DD-r2SCANH with spin-orbit coupling gives Ac$_{2}$NaKN$_{4}$H$_{4}$ [Cm] a DD-r²SCANH direct–fundamental gap difference E$_{g}$,dir − E$_{g}$ of 0.25 eV.
r2SCAN+U predicts that LiNbO3-type nickel titanate has a mass per unit volume of 5.08 g/cm³ and a decomposition energy (negative if stable) of 10 meV per atom. When NiTiO3 (hexagonal, R-3) is measured, the density is 5 g/cm³ (298 K).
r²SCAN predicts that rock salt lanthanum monotelluride has a mass per unit volume of 6.46 g/cm³, a decomposition energy (negative if stable) of -105 meV per atom, a cohesion energy of 4.94 eV atom⁻¹ and a Fermi-level density of states of 0.71 per eV per atom. Experimentally, it has a density of 6.68 g/cm³ (cubic, theoretical density).
r²SCAN predicts that La3NiBi [Pnma] has a G-modulus of 24 GPa and a modulus of elasticity in tension of 61 GPa.
r²SCAN gives Zn3Ga [P63/mmc] an E$_{f}$ of 0.07 eV atom⁻¹.
HSE gives Ti$_{7}$Ge$_{16}$WO$_{48}$ [P1] a calculated band gap with SOC of 1.58 eV, a mass per unit volume of 4.36 g/cm³ and a decomposition energy (negative if stable) of 46 meV per atom.
r²SCAN gives Sn$_{4}$Al$_{2}$Zr$_{8}$NaN$_{4}$ [Pm] a mass per unit volume of 5.97 g/cm³, a decomposition energy (negative if stable) of 130 meV per atom, a cohesion energy of 5.53 eV atom⁻¹ and a Fermi-level density of states of 0.29 per eV per atom.
r²SCAN gives a Ga$_{2}$Ru$_{5}$Hf$_{2}$(11$\bar{2}$0) slab [P3m1] an adsorption energy of the undissociated N$_{2}$ molecule with the r²SCAN meta-GGA of -1.02 eV.
r²SCAN gives Cs2Ba3Mo3Re2O20 [I-4] a mass per unit volume of 4.93 g/cm³, a decomposition energy (negative if stable) of 27 meV per atom and a cohesion energy of 5.66 eV atom⁻¹.
r²SCAN predicts that Ru$_{2}$CeP$_{2}$ [I4/mmm] has a calculated bandgap of 0.00 eV.
r²SCAN predicts that ZrNiSi [Pnma] has an E$_{f}$ of -0.94 eV atom⁻¹.
r²SCAN predicts that a V$_{3}$NiO$_{6}$(01$\bar{1}$8) slab [R$\bar{3}$] has a surface energy γ of 1.19 J m-2.
r²SCAN gives Co$_{2}$BaSi$_{2}$ [I4/mmm] a net magnetization of 0.00 μB per atom.
r²SCAN gives an AlCo$_{3}$Ta$_{2}$(0001) slab [P6$_{3}$/mmc] a surface energy γ of 2.55 J m-2.
r²SCAN predicts that W$_{7}$ZrCa$_{23}$PoO$_{48}$ [P$\bar{1}$] has a bulk elastic modulus of 132 GPa.
r²SCAN predicts that an Al$_{2}$GaN$_{3}$(11$\bar{2}$1) slab [P3m1] (remark: may be polar) has a surface energy γ of 2.66 J m-2.
r²SCAN gives V$_{2}$La$_{2}$NaKO$_{8}$ [P4/nmm] a net magnetization of 0.00 μB per atom.
HSE gives stannum indium sulfide [R3m] a calculated minimum vertical gap between the valence and conduction bands of 1.37 eV. Experiment gives In4SnS8 (Fd-3m) a band gap of 2.0 eV (approximate).
r²SCAN predicts that a Rh$_{2}$AcSi$_{2}$(001) slab [P2$_{1}$/c] has a work function of 2.70 eV.
r2SCAN+rVV10 gives hexagonal tantalum diboride a net magnetization of 0.00 μB per atom.
r²SCAN predicts that ScMgCuS$_{3}$ [R3m] has an average volume per atom of 19.6 A^3/atom.
r2SCAN+rVV10 gives MgBeTe2 [I-42d] an average volume per atom of 27.5 A^3/atom.
r²SCAN gives NiYSi$_{3}$ [Cmmm] a mass per unit volume of 4.74 g/cm³, a decomposition energy (negative if stable) of -12 meV per atom, a cohesion energy of 5.26 eV atom⁻¹ and a Fermi-level density of states of 0.24 per eV per atom.
r²SCAN gives AlYbSrLiSbSe$_{2}$ [P6$_{3}$/mmc] a calculated bandgap of 0.24 eV.
r²SCAN gives Ce$_{2}$Sr$_{2}$O$_{5}$ [Cmcm] an E$_{f}$ of -3.32 eV atom⁻¹.
the study of doping limits (r2SCAN, against HSE06's band edges) predicts that Ga$_{2}$ZnHgLi$_{2}$S$_{6}$ [C2] has a p-type Fermi-level pinning energy above the valence-band maximum of 1.06 eV, an n-type doping limit (E$_{CBM}$ − E$_{F}$) of 0.94 eV and a doping limit (lesser of n-type and p-type) of 0.94 eV.
r²SCAN predicts that Pt$_{6}$NbTi$_{2}$ [Immm] has a mass per unit volume of 16.25 g/cm³, a decomposition energy (negative if stable) of 36 meV per atom, a cohesion energy of 6.40 eV atom⁻¹ and a Fermi-level density of states of 0.60 per eV per atom.
r²SCAN gives interstitial H in Nd3Cu3Sb4 [I-43d] (remark: 4f moments left out) an interstitial hydrogen binding energy of -1.06 eV, an effective volume of one added hydrogen atom of 5.1 Å^3 and a net cell magnetic moment change ΔM for one added H atom of 0.00 μB.
r²SCAN predicts that CoNaSi [P4/nmm] has a net magnetization of 0.00 μB per atom.
a learned potential, on slabs that it relaxed and DFT didn't predicts that V$_{5}$B$_{2}$HSe [I4/mcm] (face: (0 0 1)) has an area-weighted surface energy of the Wulff shape (MLIP-relaxed slabs, no DFT relaxation) of 2.56 J m-2, a fractional contribution of the dominant facet family to the Wulff surface area, using MLFF-relaxed rather than DFT-relaxed slabs of 27 %, a Wulff shape flatness (MLIP-relaxed slabs, no DFT relaxation) of 1.29, an elongation of the Wulff polyhedron based on surface slabs relaxed by a machine-learned force field instead of DFT of 1, an equilibrium morphology sphericity (slabs optimised by ML potential, not by DFT) of 0.95 and a relative area of the {001} form in the equilibrium morphology (slabs optimised with a machine-learning force field, not by DFT) of 26 %.
HSE predicts that Ac3Cu3P4 [R-3m] has a calculated bandgap of 0.20 eV.
r²SCAN predicts that the (010) surface of RuTeSe [Pbca] has a surface energy γ of 0.83 J m-2.